DFT results

When amorphous Ta0.8Ca0.2O1.6N0.4 on GaN is calculated with r2SCAN with hybrid band edges (remark: a learned potential made the glass), the Ev(semiconductor) - Ev(insulator) is 0.347 eV.
We ran r2SCAN with HSE06 band edges on CoAl on SiGe(001) (remark: this method failed its lab check) and found that its n-type barrier height is 0.58 eV and its p-type barrier height is 0.45 eV.
When a LaGa₂/GaP(001) Schottky contact is calculated with r²SCAN, the interface energy is 0.17 J/m2.
When a ZrOs₂/6H-SiC(000-1) Schottky contact is calculated with r2SCAN with HSE06 band edges (remark: this method failed its lab check), the n-type barrier height is 1.62 eV and the p-type barrier height is 1.29 eV.
We ran r2SCAN+rVV10 on Zn(0001) on V-ended V3Si(001) (A15 structure) and found that its work of separation is 2.84 J/m2, its effective work of adhesion min(W_sep, 2γ_metal) is 1.15 J/m2, its angle of contact is 0 deg and its film–substrate separation is 1.45 Å.
We ran r2SCAN with HSE06 band edges on a PtSb/ZnO(000-1) Schottky contact (remark: this method failed its lab check) and found that its n-type barrier height is 0.53 eV and its p-type barrier height is 1.97 eV.
When monoclinic HfO₂(10-1) on Fe(110) is calculated with r2SCAN+rVV10 (remark: this method missed its lab check), the out-of-plane electronic dielectric constant of the film is 4.43.
When W(110)/1L ZrS₂ is calculated with r2SCAN+rVV10 with HSE06 band edges (remark: the sheet didn't stay whole; this method failed a lab check: a barrier's change between two contacts, against spectra), the n-type barrier height is 0.571 eV and the p-type barrier height is 1.415 eV.
We ran r2SCAN+rVV10 with HSE06 band edges on Mo(100) on a SrIn₂O₄(001) substrate (remark: this method failed a lab check: a barrier's change between two metals on one substrate) and found that its n-type barrier height is 0.03 eV and its p-type barrier height is 3.46 eV.
We ran r²SCAN on the Nb₃Mo/ZrO₂ interface (remark: a learned potential made the glass) and found that its Φm,vac (separated metal slab) is 3.883 eV and its work per unit area to separate the interface without relaxation is 3.282 J/m2.
When Zr5Si3 on InAlP2(001) is calculated with r²SCAN, the interface energy is -0.19 J/m2.
We ran r2SCAN+rVV10 with HSE06 band edges on the Ba₄As₂O(001)/CaCO₃(10-14) heterojunction and found that its Ev(film) - Ev(substrate) is 3.60 eV and its Ec(film) - Ec(substrate) is -2.40 eV.
When SiO₂ on Si(111), slab 2 of 3 is calculated with r2SCAN+rVV10 (remark: an idealized interface; not checked against measurements), the inverse interfacial capacitance density in the optical limit is 4.6 m²/F and the added EOT (electronic response only) is 1.6 Å.
When LiPd(10-11) on ZnO(10-10) is calculated with r2SCAN+rVV10 (remark: this method failed a lab check: work of separation), the work of separation is 1.65 J/m2.
When P4/mmm FePt(001) on Pm-3n Nb3Sn(100) is calculated with r2SCAN+rVV10, the work of separation is 4.28 J/m2, the closest atomic contact across the interface is 2.68 Å and the contact potential difference is 1.01 eV.
We ran r2SCAN+rVV10 with HSE06 band edges on Pm-3n Cr3Si(110) on P21/m HfSe3(001) (remark: this method failed a lab check: a barrier's change between two metals on one substrate) and found that its n-type barrier height is 0.01 eV and its p-type barrier height is 0.81 eV.
We ran r2SCAN+rVV10 on a film of Ru(0001) on Sn-terminated CaSnO₃(010) (remark: this method failed a lab check: a work of adhesion's change between two substrates) and found that its work of separation is 2.37 J/m2, its effective work of adhesion min(W_sep, 2γ_metal) is 2.37 J/m2 and its angle of contact is 106 deg.
When the interface of In₀.₁₂₅Al₀.₈₁₂₅Ga₀.₀₆₂₅As with Al₀.₂₅Ga₀.₇₅As₀.₈₇₅P₀.₁₂₅ on a (001) GaAs substrate is calculated with HSE06 + spin-orbit coupling, the Ec(second layer) - Ec(first layer) is 0.060 eV, the Ev(first layer) - Ev(second layer) is -0.219 eV, the calculated band gap of the first layer is 1.877 eV and the calculated band gap of the second layer is 1.717 eV.
We ran r2SCAN with HSE06's opening on the amorphous-SiO₂/mostly crystalline HfO₂ interface with an oxide layer of In and La in a 50:50 ratio at a dose of 10.9×10¹⁴ cations per cm² (remark: a learned potential made the glass; this method failed its lab check) and found that its calculated slab bandgap is 4.141 eV.
We ran r2SCAN+rVV10 with HSE06 band edges on the c-BN(100)/CaWO₄(001) heterojunction and found that its Ev(film) - Ev(substrate) is 1.20 eV and its Ec(film) - Ec(substrate) is 1.41 eV.
We ran r2SCAN with hybrid band edges on the Hf₀.₉Al₀.₁O₁.₉₅/1L WS₂ insulator-semiconductor interface (remark: a learned potential made the glass; this method failed its lab check) and found that its Ec(insulator) - Ec(semiconductor) is 1.773 eV and its Ev(semiconductor) - Ev(insulator) is 2.205 eV.
We ran r2SCAN+rVV10 on Fm-3m Pd(111) on P42/mnm ZnSb2O6(100) and found that its closest atomic contact across the interface is 2.01 Å and its interfacial dipole is -1.46 eV.
When F-43m CdSe(110) on F-43m InAs(110) is calculated with r2SCAN+rVV10 with HSE06 band edges, the Ev(film) - Ev(substrate) is -0.81 eV and the Ec(film) - Ec(substrate) is 0.29 eV.
When the La₀.₇Ca₀.₃O₁.₃₅/4H-SiC insulator-semiconductor interface is calculated with r2SCAN with hybrid band edges (remark: a learned potential made the glass; this method failed a lab check: barrier for electrons), the Ec(insulator) - Ec(semiconductor) is -0.175 eV.